DFT results

the gas-phase dissociative ionization e⁻ + SiFClI2 → SiClI2⁺ + F + 2 e⁻ by r2SCAN-D4//ωB97X-D3(BJ) (remark: not checked against measurements) -> thermochemical threshold at 0 K 13.61 eV
gas-phase DEA reaction NbO(NH2)2 + e⁻ → Nb(NH2)2⁻ + O by CCSD(T)//ωB97X-D3(BJ) (remark: not checked against measurements; some of this molecule's thresholds have a large triples correction; spin-contaminated) -> thermochemical threshold at 0 K 7.45 eV
the gas-phase dissociative electron attachment e⁻ + Ru(CO)4(NH3) → Ru(CO)3(NH3)⁻ + CO by B2GP-PLYP-D3(BJ)//ωB97X-D3(BJ) (remark: not checked against measurements) -> thermochemical threshold at 0 K 0.41 eV
gas-phase dissociative ionization e⁻ + 1-C4F8 → CF3CF2CFCF⁺ (rearranged) + F + 2 e⁻, parent molecule: octafluoro-1-butene by B2GP-PLYP-D3(BJ)//ωB97X-D3(BJ) (remark: this method's mean absolute error is over its lab check's limit) -> thermochemical threshold at 0 K 12.82 eV
gas-phase dissociative electron attachment e⁻ + MoPhF5 → MoF5⁻ + Ph by B2GP-PLYP-D3(BJ)//ωB97X-D3(BJ) (remark: not checked against measurements) -> thermochemical threshold at 0 K -1.59 eV
gas-phase ion-pair formation e⁻ + SiBr(OMe) → Si(OMe)⁺ + Br⁻ + e⁻ by CCSD(T)//ωB97X-D3(BJ) (remark: not checked against measurements) -> thermochemical threshold at 0 K 6.85 eV
the gas-phase dissociative electron attachment e⁻ + Mg(OAc)2 → Mg(OAc) + OAc⁻ by r2SCAN-D4//ωB97X-D3(BJ) (remark: not checked against measurements) -> thermochemical threshold at 0 K 2.30 eV
gas-phase AlCl⁺ production via e⁻ + AlCl(PH3) → AlCl⁺ + PH3 + 2e⁻ by r2SCAN-D4//ωB97X-D3(BJ) (remark: not checked against measurements) -> thermochemical threshold at 0 K 9.10 eV
dissociative electron attachment to gas-phase SnCl2I2 yielding I⁻ and SnCl2I by r2SCAN-D4//ωB97X-D3(BJ) (remark: not checked against measurements) -> thermochemical threshold at 0 K -0.74 eV
dissociative electron attachment to gas-phase NbO2F yielding O⁻ and NbOF by r2SCAN-D4//ωB97X-D3(BJ) (remark: not checked against measurements) -> thermochemical threshold at 0 K 5.37 eV
TaH2Cl2 + Cl⁺ + 2e⁻ channel in the electron ionization of gas-phase TaH2Cl3 by r2SCAN-D4//ωB97X-D3(BJ) (remark: not checked against measurements) -> thermochemical threshold at 0 K 17.36 eV
gas-phase dissociative electron attachment e⁻ + CuMe2 → CuMe⁻ + CH3 by r2SCAN-D4//ωB97X-D3(BJ) (remark: not checked against measurements; the double hybrid and the other functionals disagree) -> thermochemical threshold at 0 K 0.89 eV